Simulation summary

2H-CGe, -1.5% (0001) biaxial strain / LDA / theoretical band gap 2.20 eV
MoN4Ti3 (R-3m), +3% (0001) biaxial strain, out-of-plane dimension fixed / r2SCAN / theoretical band gap 0.00 eV